Simulation summary

r2SCAN on r2SCAN+rVV10 geometries run on TiN(111), with a full layer of O in the places of the next N, and H on one O in three, surface O atom (bonded to 3 Ti; accepting an H bond from N; 0.1 Å below the adsorbate-free surface's top heavy atom) beside reacted trimethyl(pyrrolidino)silane (turned into C7H18NSi (with H from the slab, with no bond to the surface)), coverage 1.08 per nm² (remark: an idealized termination; other products may be lower) finished: ground-state q_Bader(O) = -1.28 e
TASK on r2SCAN geometries run on P-4m2 phase of Si₃Ge with tellurium substituted for 2.08% of its silicon atoms (7.5×10²⁰ dopants per cm³), ordered alloy, periodic array of neutral dopants, site beside 2 Si and 2 Ge, at the undoped r2SCAN lattice, site symmetry mm2, no spin-orbit coupling (remark: not checked against measurements; another form is close in energy, and other methods may prefer it) finished: electron–dopant scattering potential (rms matrix element × cell volume) for states 0.57 Å⁻¹ apart and 0.21 eV from the band edge = 31 eV Å³
r2SCAN+rVV10 run on N2H4 adsorbed on bare AlN(10-10), coverage 1.08 per nm², intact finished: q_ads (Bader, net) = -0.12 e, VL shift upon adsorption = -1.38 eV
r²SCAN run on Ca1 Zn5 (P6/mmm, no. 191) (remark: not checked against measurements) finished: squared Drude plasma frequency (ħω_p)² along a = 35.8 eV², squared Drude plasma frequency (ħω_p)² along c = 47.3 eV²
HSE06 run on alpha-quartz silica (P3₂21, no. 154), rhenium dopant on a silicon site (Re(Si)), spin magnetic moments of 4 and 3 μB in charge states -1 and -2, respectively, metastable in charge state -2 (remark: the spin is unsure; such energies were too low in their lab check) finished: vertical excitation energy from the defect level to the CBM, initial charge state -2 = 3.41 eV, E_em for hole capture at q = -2 (vertical, if radiative) = 4.41 eV
r2SCAN+rVV10//rev-vdW-DF2 run on the reaction CH2C* → CHC* + H* on Al-terminated γ-TiAl(110) (remark: not checked against measurements; the slab's lower magnetic state isn't used) finished: ΔE_rxn (species adsorbed separately) = -0.59 eV
r2SCAN+rVV10 run on a free-standing (112) film of 6 cation layers cut from anatase (I41/amd) TiO2, at +2% biaxial strain, bare (remark: not checked against measurements) finished: average Bader charge on the cations of cation plane 1, counting inwards from the surface (mean of the two sides) = 2.25 e, average Bader charge on the cations of cation plane 2, counting inwards from the surface (mean of the two sides) = 2.36 e, average Bader charge on the cations of cation plane 3, counting inwards from the surface (mean of the two sides) = 2.36 e
CCSD(T)//ωB97X-D3(BJ) run on gas-phase dissociative electron attachment e⁻ + GeH3Et → GeH2Et + H⁻ (remark: not checked against measurements) finished: reaction threshold energy from thermochemistry at 0 K = 2.90 eV
rev-vdW-DF2 run on adsorbed titanium atom on freestanding single-layer arsenene (β phase) (remark: depends on the cell's size; such values missed their lab check) finished: (+/0) defect level above the top of the valence band = -0.01 eV, (+/0) defect level below the bottom of the conduction band = 1.57 eV, ε(+1/0) vs. vacuum = -5.50 eV
PBEsol (partly with r2SCAN force constants) + T-matrix and Boltzmann transport run on α-Al2O3 (R-3c), Co on Al's site, charge -1, 3 unpaired electrons, no free-carrier scattering, 1e20 defects/cm³, averaged over directions (remark: the same calculation in r2SCAN missed its lab check on dopants that give free carriers; the defect's scattering is probably a little low; leaves out scattering by the defect's spin or reorientation) finished: κ_lat at 300 K with boundary scattering (L = 20 nm) = 11.1 W/(m·K), κ_lat at 300 K with boundary scattering (L = 100 nm) = 17.5 W/(m·K), κ_lat at 300 K with boundary scattering (L = 1000 nm) = 25.4 W/(m·K)
r2SCAN+rVV10 run on bare TiC(100) surface, reaction BuSH → SBu* + H* (by S-H scission; BuSH = butanethiol), cell footprint 1.21 nm² finished: S–H separation at the saddle point for the bond that breaks = 1.59 angstrom, lower limit of the transition-state imaginary frequency = 859 cm⁻¹, ZPE(TS) − ZPE(separated reactants) = -0.10 eV
ωB97M-V//PBE0-D3(BJ) run on gas-phase reaction Ir(EtCp)(cod) → IrH(cod) + cyclo[C(CHCH3)CHCHCHCH], cod: 1,5-cyclooctadiene (remark: this method missed its lab check on main-group barriers; the saddle lies below the separated products) finished: ΔH‡(298 K), single step = 336.4 kJ/mol
HSE06 ΔSCF on r2SCAN geometries run on Ga-Zn-O in the amorphous phase (Ga:Zn at. ratio 1:1), Zn atom (neighbours O at 1.95, 2.00 and 2.21 Å; H at 1.58 Å; nearest metal Ga at 3.11 Å; 1.58 Å from the defect) at interstitial H (charge -1; as H on metal; nearest metals Zn at 1.6 Å, Ga at 2.2 Å, Ga at 2.4 Å, Ga at 2.9 Å and Ga at 3.0 Å) (remark: not checked against measurements; a learned potential made the glass; usually not the lowest form at this charge; without the cell's charged background, about 0.2 eV higher per unit of positive charge) finished: Zn 2p core-level binding energy shift relative to the Zn average in the defect-free film = 0.13 eV
binary-encounter-Bethe (BEB) theory on Hartree-Fock orbitals with an ωB97M-V threshold run on gaseous ScCl2, name: scandium dichloride (remark: not checked against measurements; Hartree-Fock's electronic state may differ from DFT's) finished: total cross section for ionization by electron impact at 8 eV = 0.0136 Å², total cross section for ionization by electron impact at 10 eV = 0.140 Å², total cross section for ionization by electron impact at 12 eV = 0.286 Å², total cross section for ionization by electron impact at 15 eV = 2.08 Å², total cross section for ionization by electron impact at 20 eV = 4.77 Å², total cross section for ionization by electron impact at 30 eV = 7.82 Å²
rev-vdW-DF2 with HSE06 band edges run on sinoite (disilicon dinitride oxide), ruthenium at an interstitial site (Ruᵢ), each chemical potential set to the energy per atom of the pure element (remark: a lower state may be missing; not checked against measurements) finished: formation energy (E_F = E_g/2) = 5.29 eV, energetically most favorable charge state, Fermi level halfway between VBM and CBM = 0.00 e
RPBE ΔSCF on r2SCAN+rVV10 geometries run on NiSi(010) (clean surface, Pnma indexing, b = shortest axis), surface Ni atom (bonded to 5 Si, and to Mo of the adsorbate; level with the adsorbate-free surface's top heavy atom) beside reacted Mo(CO)6 (split into C5MoO5 (on Ni and Si) and CO (on Ni)), coverage = 0.89/nm2 (remark: its lab check passed, but had no case like this; the thin slab distorts; the surface is metastable, as it has a lower form; other products may be lower) finished: Ni 2p3/2 CLS relative to the substrate component = -0.92 eV